Calculations on the P-Al pair (P_Si–Al_Si) in zircon-type HfSiO₄ (charge +1, spin 1/2, about Cs symmetry, nucleus: Hf with 8 O at 2.06 to 2.29 Å, 2.2 Å from the atom with the most spin) with HSE06 yield a spin-up minus spin-down electron count in the atom's Voronoi cell of -0.009 electrons, a p-projected spin magnetization within the atom's PAW sphere of -0.001 electrons and a Nd↑ − Nd↓ in the atom's PAW sphere of -0.009 electrons.

With RPBE on r2SCAN geometries, we obtain for vacancy-mediated Au diffusion in orthorhombic ZrSi₂ (Cmcm, orthorhombic) (on Si's site, paired with a vacancy of Si, axes c < a < b) (remark: not checked against measurements; activation energies built on it missed their lab check) a migration barrier Em (∥ [100]) of 1.24 eV, an upper bound on Em for in-plane migration in (010) of 1.24 eV, an Em (3D), upper bound of 2.22 eV and a highest saddle-point energy for solute jumps, relative to the most stable solute–vacancy pair of 1.19 eV.

With PBEsol on r2SCAN+rVV10 geometries, we obtain for the short-circuited W(110)/Pca2_1-ZrO₂(001)/W(110) heterostructure (8 cation planes thick, bcc W strained to fit the film, abrupt single-domain model, polarization counted from cubic fluorite, with 1/2 F added for each outermost cation at its top interface) (remark: not checked against measurements; such voltages were far off in lab checks, mostly with the wrong sign) an internal bias voltage at zero displacement field (top minus bottom electron barrier height) of -0.17 V.

With r2SCAN+rVV10//rev-vdW-DF2, we obtain for the reaction 9 Ni2Al3(s) + Ni(PF3)4(g) → 4 AlF3(s) + 19 NiAl(s) + 4 AlP(s) (remark: this method missed its lab check, putting depositions too far uphill) a reaction energy (electronic) of -24.06 eV, a reaction free energy ΔG(T = 200 °C, pi = 1 bar for each gas) of -22.79 eV, a reaction free energy ΔG(T = 300 °C, pi = 1 bar for each gas) of -22.53 eV and a reaction free energy ΔG(T = 400 °C, pi = 1 bar for each gas) of -22.26 eV.

With harmonic transition-state theory on rev-vdW-DF2, we obtain for the surface reaction CH₃N(CH₃)CH₂CHNCH_ads → N(CH₃)₂_ads + CH₂CHNCH_ads on NiAl(100), Al termination (remark: this method missed its lab check on barriers) a log10 of the rate constant of the forward reaction in s⁻¹ at 200 °C of 6.1, a log10 of the rate constant of the forward reaction in s⁻¹ at 300 °C of 7.5, a log10 of the rate constant of the forward reaction in s⁻¹ at 400 °C of 8.5 and a 300 °C reverse rate constant per site at unit coverages, log10(k/s⁻¹) of 0.8.

Calculations on the band of the O-H stretch of weakly hydrogen-bonded OH bonded to Si (one mode per cell) at the reacting site after the step Ga-O-H* + HfCl4 → Ga-O-HfCl3* + HCl (earlier: GaMe3 binds at O-H and loses Me as CH4, then H2O replaces the grafted group's Me with OH, releasing CH4 (twice)) on (101)-oriented alpha-cristobalite SiO₂ with 4.9 Q3 Si-OH surface sites per nm² (1.6 nm² cell) with PBEsol (remark: not checked against measurements; another conformer than in r2SCAN+rVV10; the product may have lower forms; rough, from few k-points) yield an absolute IR intensity A per cell (E ∥ surface, both directions summed) of 680 km/mol.

Calculations on a single Ta atom adsorbed on the Mo(110) surface at a biaxial tensile strain of 1.5% with transition-state theory on PBEsol with r2SCAN+rVV10's prefactor (remark: not checked against measurements) yield a surface-diffusion hop rate per path, lowest-barrier direction, 25 °C of 500 s⁻¹, a surface-diffusion hop rate per path, lowest-barrier direction, 100 °C of 39000 s⁻¹, a surface-diffusion hop rate per path, lowest-barrier direction, 250 °C of 5.6e+06 s⁻¹ and a surface-diffusion hop rate per path, lowest-barrier direction, 400 °C of 8.9e+07 s⁻¹.

Calculations on H₂* + O* → OH* + H* on the mixed aluminum–ruthenium-terminated (110) surface of RuAl with rev-vdW-DF2 (remark: this method missed its lab check; DFT didn't follow the whole path) yield a ΔE‡ from the separately adsorbed reactants of 1.37 eV.

With RPBE on r2SCAN geometries, we obtain for one impact of a neutral 25 eV H atom on reconstructed bare β-Si₃N₄(0001) (incident along the normal, on a line that passes 1.78 Å from N 0.8 Å below the top and 0.46 Å from Si 1.9 Å below the top, slab at 0 K, at the moment of the greatest force on the projectile) (remark: not checked against measurements; one trajectory, not a mean) an E_pot relative to the resting slab plus the isolated projectile of 16.75 eV.

Calculations on the In vacancy at the In core of the 90° Shockley partial in InP (F-43m) (Burgers vector 1/6⟨112⟩, line along ⟨110⟩, glide plane (111), core structure: glide set, with the double-period reconstruction, one defect per 16.7 Å of line) with r2SCAN (remark: a neighbour fills the vacancy at the core or in the bulk) yield a distance from the dislocation core center to the most stable site, q = +1 of 1.2 Å.

With r2SCAN, we obtain for substitutional Ir on the Ga site (Ir_Ga) in zinc-blende GaAs (in its lowest form at each charge) (remark: the spin is unsure) a triply degenerate eigenvalue of the elastic dipole tensor (q = -1, EF = Ev, > 0 for dilatation of the crystal) of -0.3 eV.

Calculations on an ordered monolayer of the sulfonic acid C6H6O3S (R-SO3H → RSO3* + ½ H2, R = phenyl) on bare Ir(111) (4.49 molecules per nm², 2 per cell) with rev-vdW-DF2 (remark: this kind of calculation missed its lab check) yield a z_max(molecules) − z_max(uncoated surface), excluding H atoms of 7.2 Å.

Calculations on an O atom (bonded to 2 In and 2 Zn; 2.90 Å from the defect) at an O vacancy (charge 0; the missing O was bonded to 2 In and 2 Zn; nearest metals Zn at 1.5 Å, In at 1.9 Å, In at 2.3 Å, Zn at 2.3 Å and Zn at 3.5 Å) in amorphous In-Ga-Zn oxide (In:Ga:Zn = 3:1:1) with LAK on r2SCAN geometries (remark: such values missed their lab check; a learned potential made the glass; it may ionize in a larger cell) yield a nuclear quadrupole coupling constant C_Q of ¹⁷O of 1.36 MHz.

With r2SCAN, we obtain for Sb on Ge's site next to interstitial O in diamond-cubic Ge (Fd-3m) (at the measured lattice, charge +1, C1 symmetry, local vibrational mode: the 2nd highest of 2) a kinetic energy distribution (KED) fraction for the O atom in the defect of 0.57, a fraction of the mode's kinetic energy on a Ge atom 1.77 Å from the defect's O atom of 0.21, a fraction of the mode's kinetic energy on a Ge atom 1.78 Å from the defect's O atom of 0.21 and a tilt of the defect O atom's oscillation direction away from ⟨110⟩ of 15 deg.

With ωB97M-V//ωB97X-D3(BJ), we obtain for the bimolecular oxidative-addition reaction between RuCl₂(CO)₂(g) and CH₄(g) producing RuH(CH₃)Cl₂(CO)₂(g) a κ_Eckart (highest TS, 100 °C) of 1.1, a κ_Eckart (highest TS, 200 °C) of 1, a κ_Eckart (highest TS, 300 °C) of 1 and a κ_Eckart (highest TS, 400 °C) of 1.

Calculations on Hf₀.₅Zr₀.₅O₂ (polar orthorhombic, No. 29) doped with La on 3.12% of cation sites and H on 1.56% of anion sites (stress-free, one quasi-random Zr16Hf15LaO63H cell, uniform polarization reversal with oxygen crossing the cation planes, through Pbcm) with r2SCAN+rVV10 (remark: not checked against measurements) yield a ferroelectric switching barrier of 144.8 meV per formula unit, an energy of the switched state relative to the initial state, with the dopant sites unchanged of 1.0 meV per formula unit and a Ps = ΔP/2 along the c axis of 66.5 μC/cm².

Calculations on an ordered monolayer of the thiol C10H5F17S (R-SH → RS* + ½ H2, R = 1H,1H,2H,2H-perfluorodecyl) on clean Rh(111) (2.3 molecules per nm², 1 per cell) with rev-vdW-DF2 (remark: this kind of calculation missed its lab check; such changes were mostly too negative) yield a work function difference (coated minus uncoated) of -0.24 eV.

With RPBE, we obtain for Mn substituting for W at the coincidence interface of tetragonal WSi2(110) with Si-terminated 3C-SiC(111) (one solute atom per 0.71 nm², matched at 4:9 surface cells, rotated by 0.2°, SiC strained by -1.7% and -2.5%) (remark: not checked against measurements; an idealized interface, with no sites tried inside the SiC) a minimum segregation energy over all sites, relative to a substitutional site in bulk WSi₂ (negative if bound) of -1.02 eV.

With BEEF-vdW on rev-vdW-DF2 geometries, we obtain for an ordered monolayer of the carboxylic acid C13H26O2 (R-COOH → RCOO* + H*, R = dodecyl, H* on a surface anion) on bare rutile GeO2(110) (remark: not checked against measurements; sensitive to the slab's thickness; a small difference, which magnifies errors) a differential reaction energy per molecule from 2.80 to 3.74 molecules/nm² (negative = favorable) of -2.3 eV.

With r2SCAN+rVV10, we obtain for the band of the Mo-O stretch of O bonded to two Al and Mo (mixed with the Al-O stretch of O bonded to two Al and Mo; one mode per cell) at the reacting site after the step MoCl5 → MoCl4* + Cl* on Al₂O₃(0001) (α phase, bare surface) (1.4 nm² cell) (remark: the product may have lower forms) an average length of the bonds undergoing the stretching vibration of 1.874 Å, an axial component of the bond's Cartesian interatomic force constant of 18.1 eV/Å² and a relative weight of the specified vibration in the band of 55 %.

With r2SCAN on HSE06 geometries, we obtain for substitutional vanadium on the Si site neighboring substitutional Cl on the C site in 4H-SiC (4H polytype, charge +1, spin 3/2, on the quasi-cubic site of C and the quasi-cubic site of Si, about Cs symmetry, nucleus: Cl with 3 Si at 2.24 to 2.55 Å and 1 V at 2.35 Å, part of the defect, 2.35 Å from the atom with the most spin) a ³⁵Cl quadrupole coupling constant of 15.1 MHz and a spin-up minus spin-down electron count in the atom's Voronoi cell of 0.064 electrons.

Calculations on substitutional P on the S site (P_S) in zinc-blende ZnS (F-43m, cubic) (net spin 0 μB at charge +1 and 1 μB at charge 0) with HSE06 (remark: from an extrapolated curve; such values missed their lab check) yield a relaxation energy in charge state +1, from the equilibrium geometry of charge state 0 of 0.83 eV.

With rev-vdW-DF2 on r2SCAN+rVV10 geometries, we obtain for one H2O molecule in MgAl₂O₄ (amorphous) (at one cell's bottleneck, centred 1.65 Å from the nearest atom of the undisturbed glass, closest contact H to O 1.27 Å) (remark: not checked against measurements; a learned potential made the glass; bonds of the glass change; for the intact gas, which may also react with the glass; the gas reacts beyond the saddle) an Ea for permeation (highest transition state on the easiest route through the glass vs. the free gas) of 2.31 eV and a diffusion barrier (highest point on the lowest-barrier path through the glass, relative to the lowest-energy site) of 2.60 eV.

Calculations on a Zn atom (neighbours O at 1.92, 1.95 and 2.00 Å; H at 1.64 Å; nearest metal Zn at 2.73 Å; 1.64 Å from the defect) at an O vacancy holding one H (charge 0; as H on metal; the missing O was bonded to 1 In and 3 Zn; nearest metals Zn at 1.8 Å, Zn at 2.3 Å, Zn at 2.3 Å, In at 3.1 Å and Zn at 3.6 Å) in amorphous In-Ga-Zn oxide (In:Ga:Zn = 2:1:2) with LAK on r2SCAN geometries (remark: a learned potential made the glass; this form is never the stable one in HSE06) yield a s-orbital spin population in the atom's PAW sphere of 0.006 electrons, a p-projected spin density integrated over the atomic PAW sphere of 0.007 electrons and an atomic d spin population ρd within the PAW radius of 0.006 electrons.

With r2SCAN ΔSCF on r2SCAN+rVV10 geometries, we obtain for an I atom (bonded to Ti) of intact adsorbed TiI4 on clean (100) surface of silicon with p(2×2) ordering of buckled dimers (coverage 0.85 per nm²) (remark: not checked against measurements; at best metastable, as a reacted form is lower) an initial-state part of the I 3d5/2 shift (relative to I bonded to Ti in gaseous titanium tetraiodide) of -0.50 eV.

Calculations on the aqueous cleavage of the Si-O bond of Si(OSi(OH)3)2(OH)-OSi(OH)3 (a cluster model of SiO2) by H3PO4 (3 further explicit waters, etchant at 1 mol/L, associative path) with r2SCAN-D4/SMD//B3LYP-D4 (remark: this method missed its lab check) yield a relative Gibbs energy of the post-reaction complex (25 °C, separated reactants as zero) of 9.7 kJ/mol.

Calculations on an isolated Bi atom on Ru(0001) precovered with 1 ML of fcc-site H (unreacted with the surface) with r2SCAN+rVV10 (remark: this method missed its lab check; includes the adatoms' reaction with the surface's H) yield an adatom binding energy Eb, free-atom reference (positive = bound) of 2.97 eV.

Calculations on Mg on Hf's site next to Ti on Hf's site in HfO2 (Pca21) (charge -1, spin 1/2, about C1 symmetry, nucleus: O with 2 Hf at 2.00 to 2.08 Å and 1 Mg at 2.14 Å, 2.66 Å from the atom with the most spin) with r2SCAN on HSE06 geometries (remark: this charge is never the stable one; the electron may be partly the host's own) yield a ¹⁷O quadrupolar coupling constant CQ of -0.97 MHz and a spin-up minus spin-down electron count in the atom's Voronoi cell of 0.065 electrons.

With LAK with a full core hole on r2SCAN geometries, we obtain for an O atom (neighbours Zn at 1.95 Å (which has 4 O), Zn at 2.12 Å (4 O), In at 2.19 Å (5 O), In at 2.35 Å (6 O); 2.2 Å from the defect) at an O vacancy (charge +2; the missing O was bonded to 1 In and 4 Zn; nearest metals Zn at 2.0 Å, Zn at 2.1 Å, Zn at 2.3 Å, In at 2.4 Å and Zn at 3.0 Å) in a-InZnO (In:Zn = 1:3) (remark: such values missed their lab check; a learned potential made the glass; includes a lasting rearrangement of the glass) an O K-edge NEXAFS onset shift referenced to the same atom without the defect of 0.07 eV and a shift in the center of gravity of the O K-edge absorption relative to the same atom without the defect of -0.02 eV.

With r2SCAN, we obtain for a Ga atom (neighbours O at 1.86, 1.89 and 1.91 Å; H at 2.09 Å; nearest metal Zn at 3.07 Å; 2.09 Å from the defect) with the most spin in its sphere at an O vacancy holding one H (charge 0; as H on metal; the missing O was bonded to 2 Ga and 2 Zn; nearest metals Ga at 1.8 Å, Ga at 2.1 Å, Zn at 2.5 Å, Zn at 2.9 Å and Zn at 2.9 Å) in amorphous phase of In-Ga-Zn-O with 1:3:6 cation stoichiometry (remark: a learned potential made the glass; this form is never the stable one in HSE06) a s-orbital spin population in the atom's PAW sphere of 0.076 electrons, a p-projected spin density integrated over the atomic PAW sphere of 0.079 electrons and an atomic d spin population ρd within the PAW radius of 0.007 electrons.

Calculations on the reaction Ta-O + CH3OH → Ta-OCH3 + H-O of one molecule with one Ta-O bond in Ta₂O₅ (amorphous) (at one 2.11 Å bond picked as typical, with the attacked Ta bonded to 6 O, and the leaving O to 3 Ta at angles of 104° and 127° to the bond) with r2SCAN+rVV10 (remark: this method missed its lab check on reaction energies; a learned potential made the glass; other bonds change too; the search is unsure in glasses with a metal; the attacked bond doesn't fully break; includes a lasting rearrangement of the glass) yield a reaction free energy ΔG (T = 25 °C, p = 1 bar for each gas) of 2.16 eV, a reaction free energy ΔG (T = 400 °C, p = 1 bar for each gas) of 2.93 eV and a reaction free energy ΔG (T = 900 °C, p = 1 bar for each gas) of 3.92 eV.

With optB88-vdW//rev-vdW-DF2, we obtain for the reaction NiCl2(g) + HCHO(g) → Ni(s) + CO(g) + 2 HCl(g) (remark: this method missed its lab check, putting depositions too far uphill) a reaction energy (electronic) of -0.90 eV, a reaction free energy ΔG(T = 200 °C, pi = 1 bar for each gas) of -1.53 eV, a reaction free energy ΔG(T = 300 °C, pi = 1 bar for each gas) of -1.63 eV and a reaction free energy ΔG(T = 400 °C, pi = 1 bar for each gas) of -1.73 eV.